Simulation summary

formula, symmetry, method, result
C14H10ClN3S, #2, r2SCAN+rVV10, electron band mass 12.00 m_e
Ni4ScP2, #136, r2SCAN, 450 nm reflectance 42 %; 550 nm reflectance 42 %; 633 nm reflectance 55 %; 650 nm reflectance 57 %